Formula  Symmetry  System  Functional  Remark  Substitution energy E_sub [eV]
KTl4Br5  Immm  substitutional selenium on the bromine site (SeBr) (site 1 of 3), 1 in every 15 substituted  PET-MAD-S 1.6 (machine-learned potential)  -  2.00
Ti5Si3  P63/mcm  Ru substituting for Ti (15-fold site), 1 in 20  r2SCAN meta-GGA  -  0.68
La2Ni3IrSn4  C222  substitutional lead on the tin site (PbSn) (site 2 of 3), 1 in every 12 substituted  optB88-vdW  doubtful: it includes the strain energy of another functional's geometry  0.77
Mg2B  C2/m  C substituting for B, 1 in 18  DFT-LDA  doubtful: it includes the strain energy of another functional's geometry  0.84
Ba2CaF6  Immm  substitutional cesium on the barium site (CsBa), 1 in every 8 substituted  GGA-PBEsol  -  6.74
Pt5Ni3Ge7Si  Pm  substitutional arsenic on the germanium site (AsGe) (site 7 of 7), 1 in every 21 substituted  BEEF-vdW  doubtful: it includes the strain energy of another functional's geometry  0.30
AgCu2O4  C2/c  substitutional fluorine on the oxygen site (FO), 1 in every 16 substituted  GGA-PBEsol  -  -1.09
ilmenite-type ZnSiO3  -  substitutional antimony on the zinc site (SbZn), 1 in every 8 substituted  r2SCAN meta-GGA  -  5.75